Within DFT-r2SCAN, Pt₁₀CoNi intermetallic [P2/m] (remark: not the ground state; doubtful) is found to have a net magnetization of 0.44 μB/atom. Within HISS, BaSi4O9 [C2] (remark: without LO-TO splitting) is found to have a top zone-centre optical mode of 1065 1/cm. the indium gallium aluminum phosphide InGa₃Al₃P₇ [R3m] was studied in TM, where its calculated VBM–CBM gap equals 1.17 eV. Within HSE03+SOC, Rb₂TeSeS₄ [P1] (+2.4% strain along [001], no Poisson relaxation) is found to have a calculated VBM–CBM gap of 1.73 eV. Hf₂OsIn intermetallic [P4/mmm] was studied in DFT-PBEsol, where its B0 equals 135 GPa. the sodium lithium zinc oxide NaLiZnO₂ [P3m1] (-3.6% strain along [0001], no Poisson relaxation) was studied in vdW-DF, where its mh* (harmonic average over directions) equals 1.208 m_0, its total energy per atom referenced to zero strain equals 5.904 meV/atom and its uniaxial stress σ (positive in tension) equals -4.585 GPa. Within DFT-HSE06, the potassium gallium selenide KGaSe₂ [I4̄2d] is found to have an electron effective mass m* of 0.29 m_0. Within DFT-r2SCAN, W₂NbAl₅ intermetallic [I4/mmm] (using the Ti₂NbAl₅ cell parameters) is found to have an average nearest-neighbor distance ⟨dNN⟩ of 2.779 Å and a ⟨dNN⟩ (W site, 12-fold coordination) of 2.802 Å. Within DFT-PBEsol, Hf₂NiCu₃AlGa [P3m1] (at 2.5 GPa) is found to have a V/N of 14.4 Å^3/atom. Within MACE-MPA-0 (machine-learned potential), Ca₂LaPO₆ [P2₁/c] is found to have a lowest zone-centre optic mode frequency (negative when imaginary) of 67.77 1/cm. Within DFT (LDA), CsKTeSe [P3m1] (+2.4% uniaxial strain along [11-20]) (remark: doubtful: it relaxed to a cell whose proportions differ from the given one's by over 8%) is found to have an electron effective mass m* of 0.21 m_0. Within DFT-PBEsol, Mg₂Zn₃S₄Se [I4̄m2] is found to have a B0 of 67 GPa.